Computed values

r²SCAN+rVV10 predicts that rhombohedral cesium lithium barium iodide (CsLiBa₂I₆) (R3) has a mean Bader basin volume V_Bader of Cs of 40.8 Å³, a mean Bader basin volume V_Bader of Li of 4.7 Å³, a mean Bader basin volume V_Bader of Ba of 30.1 Å³ and a mean Bader basin volume V_Bader of I of 60.0 Å³.
r2SCAN meta-GGA predicts that orthorhombic scandium rhenium carbide (Sc₅Re₂C₇) (Cmmm) has a mean Bader basin volume V_Bader of Sc of 9.8 Å³, a mean Bader basin volume V_Bader of Re of 17.4 Å³ and a mean Bader basin volume V_Bader of C of 12.4 Å³.
r²SCAN+U predicts that orthorhombic silver copper fluoride (AgCu₄F₇) (Imm2) has a mean Bader basin volume V_Bader of Ag of 20.4 Å³, a mean Bader basin volume V_Bader of Cu of 10.3 Å³ and a mean Bader basin volume V_Bader of F of 12.4 Å³.
r²SCAN+rVV10 predicts that rhombohedral K₅H₄Br (R-3m) has a mean Bader basin volume V_Bader of K of 23.8 Å³, a mean Bader basin volume V_Bader of H of 22.1 Å³ and a mean Bader basin volume V_Bader of Br of 41.5 Å³.
r2SCAN meta-GGA predicts that orthorhombic ZrTa₂Ga intermetallic (Cmcm) has a mean Bader basin volume V_Bader of Zr of 16.7 Å³, a mean Bader basin volume V_Bader of Ta of 18.0 Å³ and a mean Bader basin volume V_Bader of Ga of 22.3 Å³.
r2SCAN meta-GGA predicts that orthorhombic lanthanum magnesium silicide (LaMgSi₃) (Cmcm) has a mean Bader basin volume V_Bader of La of 22.1 Å³, a mean Bader basin volume V_Bader of Mg of 6.9 Å³ and a mean Bader basin volume V_Bader of Si of 24.7 Å³.
r2SCAN meta-GGA predicts that Co3Pt (Pmmm) has a mean Bader basin volume V_Bader of Co of 10.5 Å³ and a mean Bader basin volume V_Bader of Pt of 17.1 Å³.
r2SCAN meta-GGA gives orthorhombic SrTiSi₂O₇ (Cmcm) a mean Bader basin volume V_Bader of Sr of 16.4 Å³, a mean Bader basin volume V_Bader of Ti of 7.9 Å³, a mean Bader basin volume V_Bader of Si of 2.7 Å³ and a mean Bader basin volume V_Bader of O of 15.3 Å³.
r²SCAN+rVV10 gives tetragonal Sr₄PSe₂Cl (I4/mmm) a mean Bader basin volume V_Bader of Sr of 19.8 Å³, a mean Bader basin volume V_Bader of P of 43.0 Å³, a mean Bader basin volume V_Bader of Se of 41.3 Å³ and a mean Bader basin volume V_Bader of Cl of 33.6 Å³.
r²SCAN+rVV10 gives triclinic KCmCl₄ (P-1) a mean Bader basin volume V_Bader of K of 20.9 Å³, an average Bader volume of Cm of 19.0 Å³ and a mean Bader basin volume V_Bader of Cl of 31.8 Å³.
r²SCAN+U predicts that triclinic Zn₂Cr₅(PO₄)₆ (P-1) has a mean Bader basin volume V_Bader of Zn of 10.1 Å³, a mean Bader basin volume V_Bader of Cr of 8.3 Å³, a mean Bader basin volume V_Bader of P of 2.7 Å³ and a mean Bader basin volume V_Bader of O of 13.4 Å³.
r2SCAN meta-GGA gives tetragonal niobium tin boride (Nb₅SnB₂) (I4/mcm) a mean Bader basin volume V_Bader of Nb of 15.4 Å³, a mean Bader basin volume V_Bader of Sn of 23.0 Å³ and a mean Bader basin volume V_Bader of B of 11.7 Å³.
r²SCAN+U predicts that CoMnRuO6 (P42nm) has a mean Bader basin volume V_Bader of Co of 7.1 Å³, a mean Bader basin volume V_Bader of Mn of 6.7 Å³, a mean Bader basin volume V_Bader of Ru of 9.7 Å³ and a mean Bader basin volume V_Bader of O of 10.3 Å³.
r²SCAN+rVV10 predicts that Sr2AgAs (Amm2) has a mean Bader basin volume V_Bader of Sr of 21.1 Å³, a mean Bader basin volume V_Bader of Ag of 35.4 Å³ and a mean Bader basin volume V_Bader of As of 38.3 Å³.
r²SCAN+rVV10 gives SiP2Se6 (R3) a mean Bader basin volume V_Bader of Si of 9.4 Å³, a mean Bader basin volume V_Bader of P of 15.3 Å³ and a mean Bader basin volume V_Bader of Se of 29.8 Å³.
r2SCAN meta-GGA gives monoclinic Ag₃RhBr₂F₆ (C2/m) a mean Bader basin volume V_Bader of Ag of 18.5 Å³, a mean Bader basin volume V_Bader of Rh of 10.8 Å³, a mean Bader basin volume V_Bader of Br of 28.3 Å³ and a mean Bader basin volume V_Bader of F of 13.9 Å³.
r2SCAN meta-GGA gives tetragonal yttrium palladium antimonide (Y₃Pd₁₂Sb) (P4/mmm) a mean Bader basin volume V_Bader of Y of 13.2 Å³, a mean Bader basin volume V_Bader of Pd of 17.9 Å³ and a mean Bader basin volume V_Bader of Sb of 17.0 Å³.
r2SCAN meta-GGA gives orthorhombic strontium tantalum nitride (Sr₅TaN₅) (Pbcm) a mean Bader basin volume V_Bader of Sr of 19.0 Å³, a mean Bader basin volume V_Bader of Ta of 13.1 Å³ and a mean Bader basin volume V_Bader of N of 20.5 Å³.
r2SCAN meta-GGA gives TiTaCAs (P-3m1) a mean Bader basin volume V_Bader of Ti of 9.2 Å³, a mean Bader basin volume V_Bader of Ta of 12.2 Å³, a mean Bader basin volume V_Bader of C of 13.0 Å³ and a mean Bader basin volume V_Bader of As of 20.6 Å³.
r2SCAN meta-GGA predicts that tetragonal lanthanum iron rhodium silicide (La₂FeRhSi₂) (P-4m2) has a mean Bader basin volume V_Bader of La of 25.3 Å³, a mean Bader basin volume V_Bader of Fe of 13.5 Å³, a mean Bader basin volume V_Bader of Rh of 19.1 Å³ and a mean Bader basin volume V_Bader of Si of 21.5 Å³.
r2SCAN meta-GGA gives Y6SbAs3P2 (C2/m) a mean Bader basin volume V_Bader of Y of 15.6 Å³, a mean Bader basin volume V_Bader of Sb of 38.5 Å³, a mean Bader basin volume V_Bader of As of 34.0 Å³ and a mean Bader basin volume V_Bader of P of 32.6 Å³.
r²SCAN+U+rVV10 predicts that trigonal potassium silver manganese chloride (K₃AgMn₂Cl₈) (P-3m1) has a mean Bader basin volume V_Bader of K of 23.7 Å³, a mean Bader basin volume V_Bader of Ag of 18.4 Å³, a mean Bader basin volume V_Bader of Mn of 13.8 Å³ and a mean Bader basin volume V_Bader of Cl of 34.9 Å³.
r2SCAN meta-GGA predicts that tetragonal Sr₂Zn₄In₃Al intermetallic (P-4m2) has a mean Bader basin volume V_Bader of Sr of 20.2 Å³, a mean Bader basin volume V_Bader of Zn of 21.7 Å³, a mean Bader basin volume V_Bader of In of 27.6 Å³ and a mean Bader basin volume V_Bader of Al of 20.1 Å³.
r2SCAN meta-GGA predicts that tetragonal MnPt₁₂Al₃ intermetallic (P4/mmm) has a mean Bader basin volume V_Bader of Mn of 9.6 Å³, a mean Bader basin volume V_Bader of Pt of 17.6 Å³ and a mean Bader basin volume V_Bader of Al of 5.1 Å³.
r²SCAN+rVV10 predicts that PdF4 (P2/c) has a mean Bader basin volume V_Bader of Pd of 10.7 Å³ and a mean Bader basin volume V_Bader of F of 13.6 Å³.
r2SCAN meta-GGA gives tetragonal MnRh₂Zn intermetallic (P4/mmm) a mean Bader basin volume V_Bader of Mn of 10.1 Å³, a mean Bader basin volume V_Bader of Rh of 16.7 Å³ and a mean Bader basin volume V_Bader of Zn of 10.6 Å³.
r2SCAN meta-GGA predicts that orthorhombic La₂Zn₃ intermetallic (Fdd2) has a mean Bader basin volume V_Bader of La of 25.9 Å³ and a mean Bader basin volume V_Bader of Zn of 22.4 Å³.
r2SCAN meta-GGA predicts that Sc12Ni6Ag (Im-3) has a mean Bader basin volume V_Bader of Sc of 14.2 Å³, a mean Bader basin volume V_Bader of Ni of 24.3 Å³ and a mean Bader basin volume V_Bader of Ag of 38.4 Å³.
r2SCAN meta-GGA predicts that orthorhombic TiTc₄Al intermetallic (Cmmm) has a mean Bader basin volume V_Bader of Ti of 9.2 Å³, a mean Bader basin volume V_Bader of Tc of 17.4 Å³ and a mean Bader basin volume V_Bader of Al of 6.9 Å³.
r²SCAN+rVV10 predicts that tetragonal lithium aluminum bromide (LiAlBr₄) (P-42c) has a mean Bader basin volume V_Bader of Li of 3.8 Å³, a mean Bader basin volume V_Bader of Al of 5.3 Å³ and a mean Bader basin volume V_Bader of Br of 42.4 Å³.
r²SCAN+U gives CuFeCm2O6 (P21/c) a mean Bader basin volume V_Bader of Cu of 7.7 Å³, a mean Bader basin volume V_Bader of Fe of 7.0 Å³, an average Bader volume of Cm of 16.1 Å³ and a mean Bader basin volume V_Bader of O of 11.4 Å³.
r2SCAN meta-GGA predicts that orthorhombic Zr₃GeB (Cmcm) has a mean Bader basin volume V_Bader of Zr of 16.0 Å³, a mean Bader basin volume V_Bader of Ge of 26.1 Å³ and a mean Bader basin volume V_Bader of B of 17.5 Å³.